[SevenNet-l3i5 (machine-learned potential)] monoclinic CoPtNi2Si4 (Pm): lowest Γ-point phonon frequency excluding acoustic modes (imaginary reported as negative) = 95.02 1/cm
[PET-MAD-S 1.6 (machine-learned potential)] hexagonal TaNbN2 (P-6m2), (11-20) biaxial strain, ε = +2%: lowest Γ-point phonon frequency excluding acoustic modes (imaginary reported as negative) = 142.3 1/cm
[DFT-PBEsol] hcp Cu (P63/mmc): lowest Γ-point phonon frequency excluding acoustic modes (imaginary reported as negative) = 111.7 1/cm
[PET-OMAD-S+D3(BJ) (machine-learned potential)] Sb2Se2Te (R-3m), +2% biaxial strain in the (0001) plane: lowest Γ-point phonon frequency excluding acoustic modes (imaginary reported as negative) = 61.28 1/cm
[rigid-ion Morse (force field)] monoclinic ZnGeSi2O7 (C2): lowest Γ-point phonon frequency excluding acoustic modes (imaginary reported as negative) = 55.74 1/cm
[PET-OMat-S (machine-learned potential)] trigonal MgBe2As2 (P-3m1): lowest Γ-point phonon frequency excluding acoustic modes (imaginary reported as negative) = 93.21 1/cm
[MACE-MPA-0 (machine-learned potential)] rhombohedral SnHgS2 (R-3m): lowest Γ-point phonon frequency excluding acoustic modes (imaginary reported as negative) = 49.04 1/cm
[DFT-PBE] Al2PAs (R3m), +1.2% biaxial strain in the (0001) plane: lowest Γ-point phonon frequency excluding acoustic modes (imaginary reported as negative) = 90.98 1/cm, orientationally averaged electronic relative permittivity εr,∞ = 8.874